formula  symmetry  method  heat of formation [eV/atom]
LaIr3Ge2 (lanthanum iridium germanide)  P6/mmm, #191  r2SCAN  -0.73
SrAgBi  P63/mmc  r2SCAN  -0.72
Dy2ZrS5 (dysprosium zirconium sulfide)  Pnma, #62  r2SCAN  -2.19
YZrN2 (yttrium zirconium nitride)  R-3m, #166  r2SCAN+rVV10  -2.06